DFT results

Within r2SCAN+rVV10 with HSE06 band edges, the AlSb(111)B (F-43m)/MoS2(0001) (P6_3/mmc) heterojunction is found to have a valence band lineup (AlSb measured from MoS2) of 0.243 eV and a conduction band lineup (AlSb measured from MoS2) of 0.351 eV.
Within r2SCAN+rVV10 with HSE06 band edges, the Re(0001) (P6_3/mmc)/Ba3As2O8(0001) (R-3m) contact, coincidence cell 2 (remark: this method failed a lab check: a barrier's change between two metals on one substrate) is found to have an n-type SBH of 2.06 eV and a p-type SBH of 4.21 eV.
TaON(100) (P2_1/c) with a ScAlN2(010) (Pmc2_1) [wurtzite (10-10)] overlayer was studied in r2SCAN+rVV10, where its ideal work of separation (W_sep) equals 1.81 J/m², its shortest interatomic distance across the interface equals 2.08 Å and its interface dipole Δ equals -0.964 eV.
Within r2SCAN+rVV10 with HSE06 band edges, Sn(100) on PbF2(110) (fluorite structure) is found to have an n-type SBH of 2.22 eV.